[r2SCAN+SOC] Zr₂Ta₂C₃Si (#44) (remark: doubtful: it includes the strain energy of another functional's geometry): formation energy per atom = -0.5 eV/atom
[PET-OMAD-S (machine-learned potential)] Cu₃AgIn (#8), at 10 GPa (remark: doubtful: it relaxed to a cell whose proportions differ from the given one's by over 8%; without LO-TO splitting): highest optical phonon frequency at Γ = 227 cm-1